DFT results

ordered ZnS0.4Se0.6 (space group #44), -1.2% uniaxial strain along [010] / DFT-PBEsol / volume 20.9 Å³ per atom
Li2Na2HfTe4 (space group #21) / DFT (LDA) / energy of formation -0.64 eV per atom